Q: What does RPBE//rev-vdW-DF2 give for the decomposition of adsorbed Ir(cyclo[CCHCHCHCH])(CO)2 to adsorbed Ir(CO)2 and adsorbed cyclo[CCHCHCHCH] on the Al/Ir termination of IrAl(110)?
A: The intrinsic activation energy of the surface step, from the adsorbed reactant is 0.88 eV.

Q: What does rev-vdW-DF2 give for the reaction AlH2(acac)* → AlH(acac)* + H* on Al/Co-terminated CoAl(110) (acac: acetylacetonate) (remark: this method missed its lab check)?
A: The intrinsic activation energy of the surface step, from the adsorbed reactant is 0.02 eV and the transition-state energy relative to the gas-phase reactant is -3.47 eV.

Q: What does rev-vdW-DF2 give for the reaction CCHCHCHCC* → CHCHCHC* + C2* on Al-terminated Al3Ti(110) (remark: this method missed its lab check; the barrier may be too low, as DFT didn't follow the whole path)?
A: The intrinsic activation energy of the surface step, from the adsorbed reactant is 1.01 eV.

Task: estimate the r²SCAN+rVV10//rev-vdW-DF2 result for the reaction CH2C(N)CHO* → CH2C(N)CO* + H* on Cu(111) (remark: the same calculation in rev-vdW-DF2 missed its lab check).
Answer: intrinsic activation energy of the surface step, from the adsorbed reactant 1.13 eV

Task: estimate the rev-vdW-DF2 result for the reaction CH3CCHC(CH3)O* → CH3CCHCCH3* + O* on Al/Sc-terminated Al3Sc(111) (remark: this method missed its lab check).
Answer: intrinsic activation energy of the surface step, from the adsorbed reactant 0.58 eV

Task: estimate the rev-vdW-DF2 result for the reaction IrO2* → IrO* + O* on Ir(111) (remark: this method missed its lab check).
Answer: intrinsic activation energy of the surface step, from the adsorbed reactant 0.63 eV

Q: What does RPBE//rev-vdW-DF2 give for the reaction CN* → C* + N* on Si-terminated TiSi(210) (axes b < c < a)?
A: The intrinsic activation energy of the surface step, from the adsorbed reactant is 1.56 eV.

Task: estimate the optB88-vdW//rev-vdW-DF2 result for RhF* dissociation to Rh* and F* on the Rh(111) surface (remark: the same calculation in rev-vdW-DF2 missed its lab check).
Answer: intrinsic activation energy of the surface step, from the adsorbed reactant 0.69 eV

Q: What does optB88-vdW//rev-vdW-DF2 give for the ring-opening step cyclo[CCCHCHCH]* → CHCHCHCC* on Ni/Si-terminated NiSi(111) (remark: the same calculation in rev-vdW-DF2 missed its lab check; the surface itself rearranges)?
A: The intrinsic activation energy of the surface step, from the adsorbed reactant is 2.11 eV.

Q: What does rev-vdW-DF2 give for dissociation of surface-bound cyclo[CH(SiI3)CHCHCHCH] into cyclo[CH(SiI2)CHCHCHCH]* and I* on Mo3Si(110) terminated by Si (remark: this method missed its lab check)?
A: The intrinsic activation energy of the surface step, from the adsorbed reactant is 0.42 eV and the transition-state energy relative to the gas-phase reactant is -1.94 eV.

Q: What does RPBE//rev-vdW-DF2 give for the reaction Ti(N(CH3)2)* → Ti* + N(CH3)2* on Si/Ti-terminated Ti5Si3(0001) (remark: the program warned about an electronic state; its magnetic state may differ from rev-vdW-DF2's)?
A: The intrinsic activation energy of the surface step, from the adsorbed reactant is 0.55 eV.

Task: estimate the rev-vdW-DF2 result for CH2N(a) → CH2(a) + N(a) on the Ru(0001) facet (remark: this method missed its lab check).
Answer: intrinsic activation energy of the surface step, from the adsorbed reactant 1.43 eV

Task: estimate the RPBE//rev-vdW-DF2 result for the reaction star-C4* → CCC* + C* on Co/Si-terminated CoSi(100) (star-C4: three bare carbon atoms around a fourth).
Answer: intrinsic activation energy of the surface step, from the adsorbed reactant 1.48 eV

Q: What does optB88-vdW//rev-vdW-DF2 give for CH3CH(CH3)O* → CH3C(CH3)O* + H* on N/Ti-terminated TiN(100) (remark: the same calculation in rev-vdW-DF2 missed its lab check)?
A: The intrinsic activation energy of the surface step, from the adsorbed reactant is 1.32 eV.

Q: What does r²SCAN+rVV10//rev-vdW-DF2 give for the reaction CH3CH2CH2* → CH3CH2CH* + H* on N-terminated ε-TaN(10-11) (remark: the same calculation in rev-vdW-DF2 missed its lab check)?
A: The intrinsic activation energy of the surface step, from the adsorbed reactant is 0.87 eV.

Q: What does r²SCAN+rVV10//rev-vdW-DF2 give for the ZnF(a) → Zn(a) + F(a) dissociation step on the Mo(110) facet (remark: the same calculation in rev-vdW-DF2 missed its lab check; the saddle is mainly another motion than the bond's breaking)?
A: The intrinsic activation energy of the surface step, from the adsorbed reactant is 0.05 eV.

Q: What does RPBE//rev-vdW-DF2 give for dissociation of adsorbed CCN into adsorbed C2 and an adsorbed N atom on Si-terminated IrSi(011) (axes b < a < c) (remark: a much lower path may exist)?
A: The intrinsic activation energy of the surface step, from the adsorbed reactant is 2.82 eV.

Q: What does r²SCAN+rVV10//rev-vdW-DF2 give for Rh(CH2CCH2)(CO)2(ads) → Rh(CO)2(ads) + CH2CCH2(ads) on RhSi(011) with Si termination, MnP structure type, axes b < a < c (remark: the same calculation in rev-vdW-DF2 missed its lab check)?
A: The intrinsic activation energy of the surface step, from the adsorbed reactant is 1.04 eV.

Task: estimate the r²SCAN+rVV10//rev-vdW-DF2 result for the dissociation of adsorbed CH3C(O)2CHC(CH3)O into adsorbed acetylacetonate and adsorbed O on Co(0001) (acac: acetylacetonate) (remark: the same calculation in rev-vdW-DF2 missed its lab check).
Answer: intrinsic activation energy of the surface step, from the adsorbed reactant 0.18 eV

Q: What does rev-vdW-DF2 give for decomposition of adsorbed CH2C(O)NC to adsorbed CH2CO and adsorbed CN on the Ni(111) surface (remark: this method missed its lab check)?
A: The intrinsic activation energy of the surface step, from the adsorbed reactant is 0.55 eV.

Task: estimate the rev-vdW-DF2 result for the reaction HCO* → CH* + O* on Si-terminated tetragonal WSi2(112) (remark: this method missed its lab check).
Answer: intrinsic activation energy of the surface step, from the adsorbed reactant 0.83 eV

Task: estimate the r²SCAN+rVV10//rev-vdW-DF2 result for the reaction CHC* → CH* + C* on Pt(111) (remark: the same calculation in rev-vdW-DF2 missed its lab check).
Answer: intrinsic activation energy of the surface step, from the adsorbed reactant 0.57 eV

Q: What does optB88-vdW//rev-vdW-DF2 give for the reaction CH3CCHC(CH3)O* → CH3CCHCCH3* + O* on Al-terminated RuAl(100) (remark: the same calculation in rev-vdW-DF2 missed its lab check)?
A: The intrinsic activation energy of the surface step, from the adsorbed reactant is 0.43 eV.

Q: What does optB88-vdW//rev-vdW-DF2 give for the reaction chain-C6* → 2 CCC* on Si-terminated PtSi(011) (axes b < a < c) (chain-C6: a chain of bare carbon atoms) (remark: the same calculation in rev-vdW-DF2 missed its lab check)?
A: The intrinsic activation energy of the surface step, from the adsorbed reactant is 1.96 eV.

Task: estimate the r²SCAN+rVV10//rev-vdW-DF2 result for CH3CC* → CH2CC* + H* on Al/Ni-terminated NiAl(110) (remark: the same calculation in rev-vdW-DF2 missed its lab check).
Answer: intrinsic activation energy of the surface step, from the adsorbed reactant 1.31 eV

Task: estimate the optB88-vdW//rev-vdW-DF2 result for CH3NH(a) → CH3(a) + NH(a), HfN(100), Hf/N termination (remark: the same calculation in rev-vdW-DF2 missed its lab check; the program warned about an electronic state).
Answer: intrinsic activation energy of the surface step, from the adsorbed reactant 2.06 eV

Task: estimate the optB88-vdW//rev-vdW-DF2 result for the reaction OH* → H* + O* on Mo/Si-terminated tetragonal MoSi2(110) (remark: the same calculation in rev-vdW-DF2 missed its lab check).
Answer: intrinsic activation energy of the surface step, from the adsorbed reactant 0.77 eV

Q: What does r²SCAN+rVV10//rev-vdW-DF2 give for HCl* dissociation to Cl* and H* on δ-Ni2Si(100) with Ni termination (indexed with b < a < c) (remark: the same calculation in rev-vdW-DF2 missed its lab check; the saddle is mainly another motion than the bond's breaking)?
A: The intrinsic activation energy of the surface step, from the adsorbed reactant is 0.06 eV and the transition-state energy relative to the gas-phase reactant is -0.54 eV.

Q: What does rev-vdW-DF2 give for the reaction SiCl2I2* → SiCl2I* + I* on Ru/Si-terminated CsCl-type RuSi(110) (remark: this method missed its lab check; it probably has a faster way to split)?
A: The intrinsic activation energy of the surface step, from the adsorbed reactant is 0.13 eV and the transition-state energy relative to the gas-phase reactant is -0.96 eV.

Q: What does rev-vdW-DF2 give for loss of one I atom from adsorbed SiI2N(CH3)2 to the surface, forming SiIN(CH3)2* and I*, on Si-terminated TaSi2(10-12) (remark: this method missed its lab check)?
A: The intrinsic activation energy of the surface step, from the adsorbed reactant is 0.29 eV.

Q: What does RPBE//rev-vdW-DF2 give for the reaction Ti(CH3CH(CH3)O)4* → Ti(CH3CH(CH3)O)3* + CH3CH(CH3)O* on Al-terminated γ-TiAl(110)?
A: The intrinsic activation energy of the surface step, from the adsorbed reactant is 0.67 eV and the transition-state energy relative to the gas-phase reactant is 0.14 eV.

Q: What does optB88-vdW//rev-vdW-DF2 give for the BH(a) → B(a) + H(a) dissociation step on the W(110) facet (remark: the same calculation in rev-vdW-DF2 missed its lab check)?
A: The intrinsic activation energy of the surface step, from the adsorbed reactant is 0.62 eV.